Calculations on AlAsIn2P2 in #119 (+0.8% biaxial strain in the (001) plane) with M06-SX yield a calculated smallest direct gap of 1.801 eV.
With DFT-HSE06, we obtain for MgPSbSi in #24 (on the lattice of MgSiPAs) a calculated smallest direct gap of 1.011 eV.